First-principles data

| formula | space group | case | functional | remark | result |
|---|---|---|---|---|---|
| WGeSi | Cmcm | +1% biaxial strain in the (010) plane | LAK | - | E(ε) − E(0) 4.144 meV/atom; average in-plane stress (tensile positive) 4.615 GPa |
| Nb2AsP | Imm2 | +0.75% uniaxial strain along [001] | PBEsol | - | E(ε) − E(0) 0.478 meV/atom; uniaxial stress (tension positive) 1.380 GPa |
| CsCl-type FeAl | - | +2% axial strain along [001] at fixed cross-section | EAM (force field) | - | E(ε) − E(0) 1.445 meV/atom; uniaxial stress (tension positive) 1.541 GPa |
| zircon-type ScPO<sub>4</sub> | - | (001) in-plane biaxial strain of +2%, no out-of-plane cell relaxation | PBE | - | E(ε) − E(0) 6.247 meV/atom; average in-plane stress (tensile positive) 4.848 GPa |
| orthorhombic TiTaNi<sub>2</sub>Al<sub>4</sub> | Pmm2 | sheared by +2.25% between the [001] and [010] axes | EAM (force field) | doubtful: it relaxed to a cell whose proportions differ from the given one's by over 8% | E(ε) − E(0) 0.205 meV/atom; τ 0.194 GPa |
| cubic Ca<sub>2</sub>TiSiO<sub>6</sub> | Fm-3m | (001) plane strained biaxially by +4.5% | r2SCAN | - | E(ε) − E(0) 47.43 meV/atom; average in-plane stress (tensile positive) 15.31 GPa |
| LiOH | R3m | -1.5% uniaxial strain along [0001] | SevenNet-l3i5 (machine-learned potential) | - | E(ε) − E(0) 0.478 meV/atom; uniaxial stress (tension positive) -1.252 GPa |
| cubic ordered Ge<sub>0.5</sub>Sn<sub>2.5</sub>N<sub>4</sub> | F-43m | uniaxial strain ε = -3% along [001] | PET-OMat-S (machine-learned potential) | - | E(ε) − E(0) 7.187 meV/atom; uniaxial stress (tension positive) -5.805 GPa |
| high tridymite (SiO<sub>2</sub>) | - | uniaxial strain ε = +1.6% along [0001] | RPBE | - | E(ε) − E(0) 2.748 meV/atom; uniaxial stress (tension positive) 3.092 GPa |
| GeSi3O8 | P3 | -1.2% biaxial strain in the (0001) plane | PBEsol | - | E(ε) − E(0) 1.283 meV/atom; average in-plane stress (tensile positive) -0.751 GPa |
| hexagonal PdNi | P-6m2 | (10-10) in-plane biaxial strain of +2.25%, no out-of-plane cell relaxation | MEAM (force field) | - | E(ε) − E(0) 15.87 meV/atom; average in-plane stress (tensile positive) 8.004 GPa |
| anatase TiO<sub>2</sub> | - | uniaxial strain ε = -0.75% along [001] | r2SCAN | - | E(ε) − E(0) 0.503 meV/atom; uniaxial stress (tension positive) -0.910 GPa |